{"compound": "Cu2Sb", "space_group": "P4/nmm", "system": "+1.5% biaxial strain in the (001) plane", "method": "PBE+rVV10L", "N(E) within ~0.2 eV of E_F [states/eV per atom]": 0.318}
{"compound": "CuHf2LaO6", "space_group": "P4/mmm", "method": "CHGNet 0.3.0 (machine-learned potential)", "G_Hill [GPa]": 43.07, "Hill Young's modulus E_H [GPa]": 119.4, "C11 [GPa]": 283.8, "C12 [GPa]": 91.94, "C13 [GPa]": 131.8, "C33 [GPa]": 302.4}
{"compound": "Cu3Au-type Pt3Ti", "system": "under biaxial strain of +2.4% in the (001) plane, other dimensions fixed", "method": "DFT-r2SCAN", "lowest zone-center optical phonon frequency (negative if imaginary) [cm-1]": 80.78}
{"compound": "Na2NbO6Ta", "space_group": "P4/mmm", "method": "HSE06@PBE", "theoretical lowest direct bandgap [eV]": 3.975}
{"compound": "Si4TiZr", "space_group": "C2/m", "system": "(100)-plane biaxial strain: +1.6%", "method": "PET-MAD-S 1.6 (machine-learned potential)", "energy difference ΔE with respect to the unstrained lattice [meV atom⁻¹]": 6.692, "average in-plane stress (σ_xx + σ_yy)/2 (tensile > 0) [GPa]": 4.200}
{"compound": "AsIW", "space_group": "Pm", "system": "(001)-plane biaxial strain: -3%", "method": "vdW-DF-C09", "mean atomic volume [Å³/atom]": 21.9}
{"compound": "AlAsGaP", "space_group": "P3m1", "system": "(0001)-plane biaxial strain: -1%", "method": "DFT-PBEsol", "unit-cell parameter a [Å]": 3.886, "unit cell dimension c [Å]": 12.96, "mass per unit volume [g cm⁻³]": 3.970, "average nearest-neighbour interatomic distance [Å]": 2.384, "shortest Ga–X distance (X in the first shell) [Å]": 2.363, "longest Ga–neighbour distance in the first coordination sphere [Å]": 2.447}
{"compound": "rock-salt NZr", "space_group": "Fm-3m", "system": "(001)-plane biaxial strain: +2.4%", "method": "PBEsol+SOC", "N(E) within ~0.2 eV of E_F [states/eV per atom]": 0.347, "Fermi-surface average of v_F [10⁵ m/s]": 9.656}
{"compound": "In4NP3", "space_group": "P-43m", "system": "under biaxial strain of +1.6% in the (001) plane, other dimensions fixed", "method": "GFN1-xTB (tight binding)", "energy difference ΔE with respect to the unstrained lattice [meV atom⁻¹]": 5.502, "average in-plane stress (σ_xx + σ_yy)/2 (tensile > 0) [GPa]": 2.189}
{"compound": "NiW2", "space_group": "Fm-3m", "method": "DFT-PBEsol", "formation energy from the elements [eV per atom]": 0.81}
{"compound": "NbSi", "space_group": "Cmmm", "method": "DFT-PBEsol", "lowest zone-center optical phonon frequency (negative if imaginary) [cm-1]": -76.34}
{"compound": "MoW", "space_group": "Ama2", "system": "-1.2% [010] uniaxial strain", "method": "DFT-r2SCAN", "longest W–neighbour distance in the first coordination sphere [Å]": 3.099, "average Poisson strain [%]": 0.417}
{"compound": "GePdRu", "space_group": "P4/nmm", "system": "(001)-plane biaxial strain: +3%", "method": "PET-OMat-S (machine-learned potential)", "energy difference ΔE with respect to the unstrained lattice [meV atom⁻¹]": 9.825, "average in-plane stress (σ_xx + σ_yy)/2 (tensile > 0) [GPa]": 2.814}
{"compound": "CoFe3Ni8", "space_group": "P2/m", "system": "under biaxial strain of +3% in the (010) plane, other dimensions fixed", "method": "MEAM (force field)", "energy difference ΔE with respect to the unstrained lattice [meV atom⁻¹]": 24.49, "average in-plane stress (σ_xx + σ_yy)/2 (tensile > 0) [GPa]": 10.82}
{"compound": "SSe3Zr2", "space_group": "P-3m1", "method": "SCAN", "remark": "doubtful: it includes the strain energy of another functional's geometry", "formation energy from the elements [eV per atom]": -1.61}
{"compound": "PdBrCl", "space_group": "Cc", "system": "+2% uniaxial strain along [100]", "method": "rev-vdW-DF2", "mean atomic volume [Å³/atom]": 25.4}
{"compound": "GeO4Sn", "space_group": "P2/c", "system": "(001)-plane biaxial strain: +1%", "method": "DFT-PBE", "longest Ge–neighbour distance in the first coordination sphere [Å]": 1.975, "lattice strain perpendicular to the (001) planes [%]": -0.778}
{"compound": "perovskite F3MgNa", "space_group": "Pnma", "system": "+1.5% [100] uniaxial strain", "method": "PBE+D3", "electron band mass [m_e]": 0.53}
{"compound": "Ba3O9SnTi2", "space_group": "P4/mmm", "system": "at 4 GPa", "method": "rigid-ion Morse (force field)", "mean atomic volume [Å³/atom]": 12.9}
{"compound": "AsBeCu", "space_group": "P63/mmc", "method": "DFT-PBEsol", "mean atomic volume [Å³/atom]": 13.4}
{"compound": "CHf2N2V", "space_group": "Imm2", "system": "(010)-plane biaxial strain: -1.5%", "method": "WC", "remark": "not the ground state; doubtful", "N(E) within ~0.2 eV of E_F [states/eV per atom]": 0.485}
{"compound": "Li8SnO6", "space_group": "R-3", "method": "DFT-PBEsol", "formation energy from the elements [eV per atom]": -1.95}
{"compound": "BNaTe2", "space_group": "Amm2", "method": "DFT-PBE", "N(E) within ~0.4 eV of E_F [states/eV per atom]": 0.268, "highest zone-center phonon frequency of the computed cell [cm-1]": 680.0}
{"compound": "VMoS2Se2", "space_group": "P-6m2", "system": "at 4.5 GPa", "method": "PBE+D3(BJ)", "mean atomic volume [Å³/atom]": 16.9}